DFT results

| formula | case | functional | remark | ¹⁷O quadrupolar coupling constant C_Q [MHz] |
|---|---|---|---|---|
| In-Ga-Zn oxide (amorphous, 2:3:1 metal atomic ratio) | O atom (bonded to 1 In and 2 Ga at 1.83 to 2.24 Å), defect-free, quenched sample 4 | LAK on r2SCAN geometries | such values missed their lab check; a learned potential made the glass | 4.68 |